{"compound": "reaction SiF3N(CH3)2(a) → SiF2N(CH3)2(a) + F(a) on RhSi(011) in the MnP structure with Si termination (axes b < a < c)", "method": "harmonic transition-state theory on rev-vdW-DF2", "remark": "this method missed its lab check on barriers; the saddle is mainly another motion than the bond's breaking", "lg(k_fwd/s⁻¹) at 200 °C": 9.8, "lg(k_fwd/s⁻¹) at 300 °C": 10.2, "lg(k_fwd/s⁻¹) at 400 °C": 10.5, "lg(k_rev/s⁻¹) at 300 °C, site-normalised, unit coverages": -1.4, "log10 of the reactive uptake coefficient per gas-surface collision at T = 300 °C": -0.8}